DFT results

monoclinic ordered Sc0.125Al0.875N [Cm], substitutional Be impurity at the Al site, atomically ordered alloy, substitution at the 2a Wyckoff site, 4 neighbouring N atoms, average site–N distance 1.91 Å by DFT-r2SCAN → closest beryllium–nitrogen distance, charge state +1 1.76 angstrom, magnitude of the Be displacement from its lattice site for defect charge +1 0.35 angstrom, closest beryllium–nitrogen distance, charge state 0 1.69 angstrom, magnitude of the Be displacement from its lattice site for defect charge 0 0.57 angstrom